Q: What does scattering in proportion to the density of states in r2SCAN with spin-orbit coupling give for sodium copper selenide (NaCu₃Se₂) (C2/m, no. 12) (temperature: 300, doping: 18)?
A: The Seebeck coefficient α (n-type, carrier concentration 10¹⁸/cm³, 300 K, τ(E) ∝ 1/DOS(E)) is -160 uV/K and the S (p = 10¹⁸ cm⁻³, T = 300 K, τ⁻¹ ∝ DOS) is -218 uV/K.

Task: estimate the Boltzmann transport with scattering in proportion to the density of states (r2SCAN's bands fitted to HSE06's, without spin-orbit coupling) result for NaScS2 (R-3m) (temperature: 300, bands: hse06, doping: 18).
Answer: Seebeck coefficient α (n-type, carrier concentration 10¹⁸/cm³, 300 K, τ(E) ∝ 1/DOS(E)) -513 uV/K and S (p = 10¹⁸ cm⁻³, T = 300 K, τ⁻¹ ∝ DOS) 499 uV/K